Simulation summary

[r²SCAN50+SOC] Th2S3-type titanium(III) oxide, Hf_Ti center (site 2 of 2), with 6.25% hafnium (remark: doubtful): computed largest eigenvalue gap in the neighborhood of the Fermi level = 3.545 eV, computed energy gap between occupied and unoccupied states = 3.545 eV [measured: undoped Ti2O3 (corundum, R-3c): band gap 0.1 eV (approximate, low-temperature insulating phase)]